According to DFT-r2SCAN, an O atom (bonded to 3 In at 2.06 to 2.10 Å) in amorphous oxide with a metal composition of In:Ga:Zn = 2:1:2 (pristine structure from quench run 7) (remark: such values missed their lab check; a learned potential made the glass) has a ¹⁷O QCC (C_Q) of 4.73 MHz and an EFG tensor asymmetry of 0.12.
According to HSE06 on r2SCAN geometries, an O atom (bonded to 2 Ga and 2 Zn at 1.83 to 2.36 Å) in amorphous oxide with a metal composition of In:Ga:Zn = 1:2:1 (pristine structure from quench run 7) (remark: such values missed their lab check; a learned potential made the glass; the sign means little, as η is near 1) has a ¹⁷O QCC (C_Q) of 3.77 MHz.
According to HSE06 on r2SCAN geometries, an O atom (bonded to 1 In and 2 Ga at 1.82 to 2.03 Å) in amorphous In-Ga oxide (In:Ga = 1:2) (defect-free, quenched sample 8) (remark: such values missed their lab check; a learned potential made the glass) has a ¹⁷O QCC (C_Q) of 5.67 MHz.
According to DFT-r2SCAN, an O atom (bonded to 2 In and 1 Zn; 3.41 Å from the defect) at an O vacancy holding two H (charge +2; as one H on metal and a hydroxyl; the missing O was bonded to 2 In and 2 Zn; nearest metals Zn at 1.9 Å, In at 2.2 Å, In at 2.5 Å, Zn at 2.6 Å and Ga at 3.3 Å) in amorphous oxide with a metal composition of In:Ga:Zn = 1:1:2 (remark: such values missed their lab check; a learned potential made the glass) has a ¹⁷O QCC (C_Q) of 4.15 MHz and an EFG tensor asymmetry of 0.75.
At the DFT-r2SCAN level, an O atom (bonded to 3 Ga; 3.41 Å from the defect) at an O vacancy (charge 0; the missing O was bonded to 2 Ga and 2 Zn; nearest metals Ga at 1.6 Å, Ga at 1.8 Å, Zn at 2.5 Å, Zn at 2.6 Å and Zn at 2.8 Å) in Ga-Zn-O in the amorphous phase (Ga:Zn at. ratio 2:1) (remark: such values missed their lab check; a learned potential made the glass) shows a ¹⁷O QCC (C_Q) of 5.60 MHz and an EFG tensor asymmetry of 0.09.
At the DFT-r2SCAN level, an O atom (bonded to 1 In, 2 Ga and 1 Zn; 3.32 Å from the defect) at two interstitial H from a split H2 (charge 0; as one H on metal and a hydroxyl; the metals nearest to either H are Zn at 1.7 Å, Zn at 1.8 Å, Zn at 2.2 Å, In at 2.6 Å and In at 2.8 Å) in amorphous In-Ga-Zn oxide (In:Ga:Zn = 2:1:3) (remark: such values missed their lab check; a learned potential made the glass) shows a ¹⁷O QCC (C_Q) of 3.55 MHz and an EFG tensor asymmetry of 0.72.
According to HSE06 on r2SCAN geometries, an O atom (bonded to 3 In at 2.06 to 2.14 Å) in In-Ga-O in the amorphous phase (In:Ga at. ratio 1:1) (pristine structure from quench run 8) (remark: such values missed their lab check; a learned potential made the glass) has a ¹⁷O QCC (C_Q) of 6.30 MHz.
At the HSE06 on r2SCAN geometries level, an O atom (bonded to 1 In and 2 Ga at 1.83 to 2.25 Å) in In-Ga-O in the amorphous phase (In:Ga at. ratio 1:5) (pristine structure from quench run 6) (remark: such values missed their lab check; a learned potential made the glass) shows a ¹⁷O QCC (C_Q) of -5.17 MHz.
At the DFT-r2SCAN level, an O atom (bonded to 2 In and 2 Zn; to 1 In and 3 Zn without the defect; 2.29 Å from the defect) at an O vacancy with one H 2.7 Å away (charge -1; as H on metal; the missing O was bonded to 1 In and 3 Zn; the metals nearest to the vacant site are Zn at 1.6 Å, Zn at 1.8 Å, In at 2.0 Å, Zn at 2.2 Å and Zn at 3.1 Å) in amorphous oxide with a metal composition of In:Ga:Zn = 5:1:6 (remark: such values missed their lab check; a learned potential made the glass; it may ionize in a larger cell; metals trap two of the electrons, and in HSE06 such forms are almost never as stable as charge +1) shows a ¹⁷O QCC (C_Q) of 3.04 MHz and an EFG tensor asymmetry of 0.79.
At the DFT-r2SCAN level, an O atom (bonded to 3 In and 1 Zn at 1.94 to 2.33 Å) in In-Zn-O in the amorphous phase (In:Zn at. ratio 2:1) (pristine structure from quench run 3) (remark: such values missed their lab check; a learned potential made the glass; the sign means little, as η is near 1) shows a ¹⁷O QCC (C_Q) of 2.11 MHz and an EFG tensor asymmetry of 0.97.
At the HSE06 on r2SCAN geometries level, an O atom (bonded to 1 In and 2 Ga; 3.58 Å from the defect) at interstitial H (charge -1; as H on metal; nearest metals Zn at 1.8 Å, Ga at 1.8 Å, Zn at 2.2 Å, Zn at 2.5 Å and Zn at 2.7 Å) in amorphous oxide with a metal composition of In:Ga:Zn = 1:1:4 (remark: such values missed their lab check; a learned potential made the glass; usually not the lowest form at this charge) shows a ¹⁷O QCC (C_Q) of 5.22 MHz.
According to LAK on r2SCAN geometries, an O atom (bonded to 2 In, 1 Ga and 1 Zn; to 2 In and 1 Zn without the defect; 2.67 Å from the defect) at an O vacancy holding one H (charge +1; as H on metal; the missing O was bonded to 1 In and 2 Ga; nearest metals Ga at 1.6 Å, In at 2.5 Å, Ga at 2.8 Å, Ga at 2.8 Å and In at 3.2 Å) in amorphous oxide with a metal composition of In:Ga:Zn = 2:3:1 (remark: such values missed their lab check; a learned potential made the glass; includes a lasting rearrangement of the glass) has a ¹⁷O QCC (C_Q) of -2.41 MHz.